{"formula": "rutile SnO2", "sg": "P42/mnm", "case": "Al on Sn's site next to a vacancy of O, charge +2, spin 1/2, about Cs symmetry, nucleus: Sn with 6 O at 2.04 to 2.10 Å, 4.91 Å from the atom with the most spin, mean of 2 alike", "xc": "r²SCAN on HSE06 geometries", "remark": "the isotropic part lacks core polarization", "a_iso(¹¹⁹Sn) [MHz]": 16.9, "anisotropic ¹¹⁹Sn hyperfine coupling constant b (A∥ = a + 2b) [MHz]": -0.30}